First-principles data

σ-Ni$_2$O$_7$P$_2$ [P2$_1$/c] | DFT-r2SCAN (remark: not the ground state) | magnetic moment: 0.36 Bohr magnetons per atom
NbRh [Pmma], In$_{Rh}$ center (site 1 of 2), sublattice concentration 1/12 | r2SCAN+rVV10 | density of states within about 0.4 eV of the Fermi energy: 0.801 states/eV per atom
CrF$_5$SZn [P1], neutral O$_{i}$ center, 32-atom host supercell | DFT-r2SCAN | calculated largest energy gap near the Fermi level: 1.260 eV | calculated E$_{gap}$ (HOMO-LUMO): 1.260 eV
FeMn$_4$Ni$_5$ [C2/m], (100) facet, 11.5 Å thick | DFT-PBEsol | E$_{surf}$: 2.25 J m⁻²
Hg$_2$Te$_5$Zn$_3$ [R3m], (11-20) facet, 6.6 Å thick | DFT-r2SCAN | electron affinity (EA): 3.76 eV
HfPd$_6$Ta [P6$_3$/mmc], neutral Pd$_{Hf}$ center, 32-atom supercell, elemental reference states | r2SCAN+D3(BJ) | defect formation enthalpy ΔH$_f$: 2.50 eV
Ti4N4SO [Cm] | DFT-r2SCAN | volume per atom: 16.7 A^3/atom
K2CuP [Cmcm], neutral P-on-Cu antisite, 32-atom cell, from the pure elements | DFT-HSE06 (remark: doubtful: it includes the strain energy of another functional's geometry) | defect formation enthalpy ΔH$_f$: 0.81 eV
RhY$_6$Zn [C2/m], Ga$_{Zn}$ center, sublattice concentration 1/4 | HISS | density of states within about 0.4 eV of the Fermi energy: 0.813 states/eV per atom
S$_8$Sn$_2$TaZr [P2/m], neutral Zr$_{Sn}$ center (site 1 of 2), 24-atom host supercell | r2SCAN+D3(BJ) | average displacement of first-nearest-neighbor atoms away from the defect site: 0.011 Å | largest displacement magnitude among host-lattice atoms: 0.014 Å
Ca2Pd6Sb [C2/m] | HISS | density of states within about 0.4 eV of the Fermi energy: 0.355 states/eV per atom
β-MoO$_4$Zn, (110) facet, 3.6 Å thick | DFT-r2SCAN | valence band maximum below the vacuum level: 7.87 eV
AuCa$_2$Pd [Fm-3m], (110) facet, 10.0 Å thick | HISS+SOC | density of states within about 0.2 eV of the Fermi energy: 0.339 states/eV per atom
RbLaSiC4N8 [I-4], neutral C vacancy, 30-atom cell, from the pure elements | MACE-MPA-0 (machine-learned potential) | defect formation enthalpy ΔH$_f$: 2.11 eV
Sr2CaPd4Sb3 [P-4m2], neutral Pd vacancy (site 3 of 3), 30-atom cell | DFT-r2SCAN | density of states within about 0.4 eV of the Fermi energy: 0.440 states/eV per atom
GaPdSc$_3$Sn [I4/mmm] | DFT-HSE06 | density of states within about 0.4 eV of the Fermi energy: 0.546 states/eV per atom | energy relative to the composition-weighted average of Sc$_3$PdGa$_2$ and Sc$_3$PdSn$_2$ in their P4/mmm forms: 21.59 meV per atom
Ru2Co2NiAl5 [R-3m], (11-20) surface, 8.2 Å film | DFT (LDA) | density of states within about 0.2 eV of the Fermi energy: 0.726 states/eV per atom
HfSiW [Pnma], Ni$_{W}$ center, sublattice concentration 1/8 | DFT-PBEsol | density of states within about 0.4 eV of the Fermi energy: 0.431 states/eV per atom
IrPtSr$_6$ [P-31c], neutral Sr$_{Pt}$ center, 32-atom supercell, elemental reference states | DFT-PBEsol | defect formation enthalpy ΔH$_f$: 2.76 eV
Al$_3$FeMn$_2$ [P4/mmm], Pb$_{Al}$ center (13-fold site), sublattice concentration 1/12 | DFT-r2SCAN | density of states within about 0.4 eV of the Fermi energy: 0.621 states/eV per atom | DOS spin polarization near E$_F$: -29.29 % | total spin moment per cell: 24.95 μ_B | maximum site-projected spin moment: 3.352 μ_B
GeSc$_2$Zn$_3$ [Fmmm] | DFT-HSE06 | calculated energy band gap: 0.00 eV
Cd$_3$S$_3$Te$_2$Zn$_2$ [Cm] | Stillinger-Weber (force field) | volume per atom: 26.1 A^3/atom
AlPtZn$_2$ [P6$_3$/mmc], Si$_{Al}$ center, sublattice concentration 1/8 | DFT-HSE06 | energy of substitution: 0.51 eV
pyrite-type PdSe$_2$ | DFT-PBEsol | ΔH$_f$: -0.30 eV per atom